DFT results

melt-quenched amorphous InGaZnO₄ (quench rate 3 K/ps), Ga atom (bonded to 4 O at 1.84 to 1.91 Å), undefected host, quenched structure no. 8 by DFT (r2SCAN) (remark: such values missed their lab check; a learned potential made the glass) → ⁷¹Ga NMR quadrupolar coupling parameter C_Q -20.6 MHz, ηQ 0.38